Computed values

## gas-phase abstraction WH2Cp2 + Br → WHCp2 + HBr
ωB97X-D3(BJ) results
length of the reacting W–H bond in the first reactant: 1.70 Å
MBO(W–H) for the reacting bond in the first reactant: 0.90
Hirshfeld atomic charge on tungsten in reactant 1: 0.17 e

## the aqueous cleavage of the Ge-O bond of Ge(OH)3-OSiH3 (a cluster model of SiGe's oxide) by H3PO4, 1 further explicit water, etchant at 1 mol/L, associative path
LC-ωPBE-D3(BJ)/SMD//B3LYP-D4 results
remark: this method missed its lab check
overall free-energy barrier ΔG‡ (25 °C, largest climb from the reactants or any earlier minimum): 42.2 kJ/mol
log₁₀(k_TST/s⁻¹) per bond (25 °C, [etchant] = 1 M): 5.4

## CH3 adsorbed on Al/Sc-terminated Al3Sc(111) precovered with 2.5 Me-amd per nm², 2.03 nm² cell, Me-amd: N,N'-dimethylacetamidinate
r2SCAN+rVV10//rev-vdW-DF2 results
remark: the same calculation in rev-vdW-DF2 missed its lab check on clean surfaces
adsorption energy E_ads (negative = bound): -1.84 eV

## gallium arsenide, Cu-Si pair (Cu_Ga–Si_Ga), in the q = -1 charge state
r²SCAN results
remark: such values missed their lab check, which had only other elements; one k-point can split like atoms by about 0.3 eV
mean initial-state Ga 2p binding energy shift of 2 atoms at 3.4 Å from the defect centre, relative to the pristine crystal: -0.23 eV
mean initial-state Ga 2p binding energy shift of 2 atoms at 3.5 Å from the defect centre, relative to the pristine crystal: -0.27 eV
mean initial-state Ga 2p binding energy shift of 2 atoms at 4.5 Å from the defect centre, relative to the pristine crystal: -0.38 eV
mean initial-state Ga 2p binding energy shift of 4 atoms at 5.3 Å from the defect centre, relative to the pristine crystal: -0.40 eV
initial-state ΔBE(Ga 2p) vs. defect-free crystal (single atom at r = 5.9 Å from defect center): -0.37 eV